the reaction Ir(C2H4)2(acac)* → Ir(C2H4)(acac)* + C2H4* on Ir(211) precovered with 4.4 Al per nm² (1.82 nm² cell, acac: acetylacetonate) was studied in rev-vdW-DF2 (remark: this method missed its lab check on clean surfaces' barriers; an adsorbed state may be short-lived; DFT didn't follow the whole path), where its activation barrier from the adsorbed reactant equals 0.65 eV.

The Mg-C pair (MgHf–CO) in monoclinic HfO2 (space group No. 14) (charge -1, spin 1/2, on the O site with 3 Hf at a mean 2.08 Å, about C1 symmetry, nucleus: C with 1 O at 1.39 Å, 2 Hf at 2.21 to 2.47 Å and 1 Mg at 2.34 Å, part of the defect and with the most spin) was studied in hybrid DFT (HSE06) (remark: this charge is never the stable one), where its principal ¹³C hyperfine value (smallest in size) equals -1.27 MHz, its principal ¹³C hyperfine value (middle in size) equals 9.34 MHz, its principal ¹³C hyperfine value (largest in size) equals 182 MHz and its core-polarization part of the isotropic ¹³C hyperfine coupling equals -70.8 MHz.